Computed values

Crystal, Symmetry, Functional, Remark, Result
SbSeI, Pnma, HSE06 + SOC, -, "undoped Seebeck coefficient (a, 900 K) -303 μV/K; undoped Seebeck coefficient (b, 900 K) -692 μV/K; undoped Seebeck coefficient (c, 900 K) -545 μV/K"
Ba3Mg2Cu2Sb4, P-3m1, r2SCAN + SOC, "The undoped crystal's own electrons and holes change the coefficient by 10 μV/K or more up to 10¹⁹ per cm³ at 600 K and up to 10¹⁹ at 900 K, and the second set's often at heavier doping and lower temperature too. Those values hang on the gap, and on giving electrons and holes the same relaxation time. r2SCAN usually makes a gap too narrow. HSE06 gives these bands a gap of 0.56 eV", undoped Seebeck coefficient (300 K) 270 μV/K; undoped Seebeck coefficient (600 K) 101 μV/K; undoped Seebeck coefficient (900 K) 53 μV/K
β-BaZn2As2, -, r2SCAN + SOC, "The undoped crystal's own electrons and holes change the coefficient by 10 μV/K or more up to 10¹⁹ per cm³ at 300 K, up to 10²⁰ at 600 K and up to 10²⁰ at 900 K, and the second set's often at heavier doping and lower temperature too. Those values, of which some even have their sign reversed, hang on the overlap, and on giving electrons and holes the same relaxation time. r2SCAN can close a real gap. HSE06 gives these bands a gap of 0.27 eV", "undoped Seebeck coefficient (a, 300 K) -124 μV/K; undoped Seebeck coefficient (a, 600 K) -121 μV/K; undoped Seebeck coefficient (a, 900 K) -103 μV/K; undoped Seebeck coefficient (c, 300 K) 172 μV/K; undoped Seebeck coefficient (c, 600 K) 162 μV/K; undoped Seebeck coefficient (c, 900 K) 146 μV/K"
La2AuP2O, C2/m, HSE06 + SOC, -, "undoped Seebeck coefficient (best conducting, 300 K) -295 μV/K; undoped Seebeck coefficient (best conducting, 600 K) -181 μV/K; undoped Seebeck coefficient (best conducting, 900 K) 123 μV/K; undoped Seebeck coefficient (second, 300 K) 235 μV/K; undoped Seebeck coefficient (second, 600 K) 149 μV/K; undoped Seebeck coefficient (second, 900 K) -135 μV/K"
orthorhombic digallium triselenide, Imm2, r2SCAN + SOC, "The undoped crystal's own electrons and holes change the coefficient by 10 μV/K or more up to 10¹⁸ per cm³ at 900 K, and the second set's often at heavier doping and lower temperature too. Those values hang on the gap, and on giving electrons and holes the same relaxation time. r2SCAN usually makes a gap too narrow. HSE06 gives these bands a gap of 1.61 eV", undoped Seebeck coefficient (600 K) -580 μV/K; undoped Seebeck coefficient (900 K) -394 μV/K
Cs2AgSbCl6 double perovskite, Fm-3m, r2SCAN + SOC, -, undoped Seebeck coefficient (900 K) -49 μV/K
Cu3AsSe2S2, Fmm2, r2SCAN + SOC, "The undoped crystal's own electrons and holes change the coefficient by 10 μV/K or more up to 10²¹ per cm³ at 300 K, up to 10²¹ at 600 K and up to 10²¹ at 900 K, and the second set's often at heavier doping and lower temperature too. Those values hang on the overlap, and on giving electrons and holes the same relaxation time. r2SCAN can close a real gap", undoped Seebeck coefficient (300 K) 29 μV/K; undoped Seebeck coefficient (600 K) 44 μV/K; undoped Seebeck coefficient (900 K) 50 μV/K
Sr4Sn4O11, P1, r2SCAN + SOC, -, undoped Seebeck coefficient (900 K) -10 μV/K